Q: What does PET-OMat-S (machine-learned potential) give for AgCuIn$_2$Se$_2$S$_2$ in #81 (2/2 superlattice)?
A: The G$_{VRH}$ is 18.25 GPa, the E$_{Hill}$ is 49.13 GPa, the Poisson's ratio ν$_H$ in the Hill approximation is 0.346, the longitudinal wave speed c$_L$ in a polycrystal is 3.883 km/s, the polycrystalline transverse sound velocity is 1.885 km/s and the Debye temperature Θ$_D$ from the average sound velocity is 215.2 K.

Task: estimate the PET-OMAD-S (machine-learned potential) result for ZrTiNbN$_3$ in #156.
Answer: G$_{VRH}$ 130.9 GPa, E$_{Hill}$ 337.2 GPa, elastic constant C$_{11}$ 422.9 GPa, elastic constant C$_{12}$ 149.3 GPa, elastic constant C$_{13}$ 216.3 GPa and elastic constant C$_{33}$ 371.7 GPa

Q: What does MACE-MPA-0 (machine-learned potential) give for AlBNAs in #156?
A: The G$_{VRH}$ is 67.00 GPa, the E$_{Hill}$ is 169.1 GPa, the elastic constant C$_{11}$ is 202.8 GPa, the elastic constant C$_{12}$ is 78.28 GPa, the elastic constant C$_{13}$ is 58.14 GPa and the elastic constant C$_{33}$ is 275.3 GPa.

Task: estimate the MACE-MPA-0 (machine-learned potential) result for IrCoSi2 in Pmc21.
Answer: G$_{VRH}$ 86.06 GPa, E$_{Hill}$ 223.8 GPa and highest zone-center phonon frequency of the computed cell 412.3 cm⁻¹

Task: estimate the PET-OMAD-S (machine-learned potential) result for Si6GeCSn4 in P-4m2 (1 + 1 superlattice).
Answer: G$_{VRH}$ 30.98 GPa and E$_{Hill}$ 81.11 GPa

Q: What does PET-MAD-S 1.6+D3(BJ) (machine-learned potential) give for SiGeTeS3 in P2 (2 + 2 superlattice)?
A: The G$_{VRH}$ is 16.10 GPa, the E$_{Hill}$ is 40.20 GPa, the Poisson's ratio ν$_H$ in the Hill approximation is 0.248, the longitudinal wave speed c$_L$ in a polycrystal is 3.691 km/s, the polycrystalline transverse sound velocity is 2.136 km/s and the Debye temperature Θ$_D$ from the average sound velocity is 240.0 K.

Q: What does PET-OMAD-S (machine-learned potential) give for Li$_2$InAs in #123?
A: The G$_{VRH}$ is 16.84 GPa, the E$_{Hill}$ is 44.41 GPa, the elastic constant C$_{11}$ is 55.66 GPa, the elastic constant C$_{12}$ is 42.11 GPa, the elastic constant C$_{13}$ is 33.65 GPa and the elastic constant C$_{33}$ is 44.19 GPa.

Task: estimate the PET-OMAD-S (machine-learned potential) result for Zr$_2$TaNbN$_4$ in #11 (2/2 superlattice).
Answer: G$_{VRH}$ 149.4 GPa, E$_{Hill}$ 377.6 GPa, Poisson's ratio ν$_H$ in the Hill approximation 0.264, longitudinal wave speed c$_L$ in a polycrystal 6.949 km/s, polycrystalline transverse sound velocity 3.936 km/s and Debye temperature Θ$_D$ from the average sound velocity 585.5 K

Task: estimate the PET-MAD-S 1.6 (machine-learned potential) result for LaYCF in #166 (2/2 superlattice).
Answer: G$_{VRH}$ 51.99 GPa, E$_{Hill}$ 126.0 GPa, elastic constant C$_{11}$ 151.8 GPa, elastic constant C$_{12}$ 38.38 GPa, elastic constant C$_{13}$ 38.38 GPa and elastic constant C$_{33}$ 124.9 GPa

Task: estimate the PET-OMat-S (machine-learned potential) result for V$_3$Mn$_3$Pb$_2$ in #187.
Answer: G$_{VRH}$ 50.05 GPa, E$_{Hill}$ 127.5 GPa, elastic constant C$_{11}$ 132.3 GPa, elastic constant C$_{12}$ 54.27 GPa, elastic constant C$_{13}$ 67.65 GPa and elastic constant C$_{33}$ 234.3 GPa

Task: estimate the PBE+D3(BJ) result for SnGeS$_2$Se$_2$ in #156 (2/2 superlattice).
Answer: G$_{VRH}$ 21.12 GPa, E$_{Hill}$ 53.21 GPa, elastic constant C$_{11}$ 118.2 GPa, elastic constant C$_{12}$ 36.01 GPa, elastic constant C$_{13}$ 16.91 GPa and elastic constant C$_{33}$ 31.38 GPa

Task: estimate the MACE-MPA-0 (machine-learned potential) result for CdHgZn$_2$Te$_4$ in #156 (1/1 superlattice).
Answer: G$_{VRH}$ 15.69 GPa, E$_{Hill}$ 41.51 GPa, elastic constant C$_{11}$ 61.36 GPa, elastic constant C$_{12}$ 32.28 GPa, elastic constant C$_{13}$ 22.78 GPa and elastic constant C$_{33}$ 73.24 GPa

Task: estimate the GGA-PBEsol result for Th$_2$N$_2$BrCl in #11 (2/2 superlattice).
Answer: G$_{VRH}$ 44.35 GPa, E$_{Hill}$ 112.0 GPa, Poisson's ratio ν$_H$ in the Hill approximation 0.262, longitudinal wave speed c$_L$ in a polycrystal 4.011 km/s, polycrystalline transverse sound velocity 2.276 km/s and Debye temperature Θ$_D$ from the average sound velocity 279.3 K

Q: What does PET-OMat-S (machine-learned potential) give for TaNbCN in #51 (1/1 superlattice)?
A: The G$_{VRH}$ is 148.5 GPa, the E$_{Hill}$ is 383.6 GPa, the highest zone-center phonon frequency of the computed cell is 734.6 cm⁻¹, the Poisson's ratio ν$_H$ in the Hill approximation is 0.291, the longitudinal wave speed c$_L$ in a polycrystal is 6.686 km/s and the polycrystalline transverse sound velocity is 3.629 km/s.

Q: What does PET-MAD-S 1.6 (machine-learned potential) give for HfZrCN in #156 (1/1 superlattice)?
A: The G$_{VRH}$ is 141.2 GPa, the E$_{Hill}$ is 349.5 GPa, the highest zone-center phonon frequency of the computed cell is 690.4 cm⁻¹, the Poisson's ratio ν$_H$ in the Hill approximation is 0.237, the longitudinal wave speed c$_L$ in a polycrystal is 6.403 km/s and the polycrystalline transverse sound velocity is 3.758 km/s.

Task: estimate the GGA-PBEsol result for SrCaH4 in P4/mmm (1 + 1 superlattice) (remark: doubtful).
Answer: G$_{VRH}$ 28.39 GPa, E$_{Hill}$ 69.11 GPa, Poisson's ratio ν$_H$ in the Hill approximation 0.217, longitudinal wave speed c$_L$ in a polycrystal 5.587 km/s, polycrystalline transverse sound velocity 3.358 km/s and Debye temperature Θ$_D$ from the average sound velocity 453.7 K